Calculations on a surface Si atom (bonded to 3 Si, and to N of the adsorbate; 0.5 Å below the adsorbate-free surface's top heavy atom) beside intact adsorbed MeNH2 on clean Si(100)-p(2×2) with buckled dimers (coverage 0.85 per nm²) with HSE06 ΔSCF on r²SCAN+rVV10 geometries yield a binding energy E<sub>b</sub> of the silicon 2p3/2 level with respect to the vacuum level of the surface without adsorbates (calibrated to one measured line) of 105.04 eV and a Si 2p3/2 core-level shift with respect to the substrate line of 0.75 eV.